First-principles data

Within DD-r2SCANH with spin-orbit coupling, Cd1 Ge1 In2 N4 (space group Pc) is found to have a DD-r2SCANH minimum direct gap minus fundamental gap of 0.00 eV.
Within DD-r2SCANH with spin-orbit coupling, GaO (space group Pnnm) is found to have a DD-r2SCANH minimum direct gap minus fundamental gap of 0.00 eV.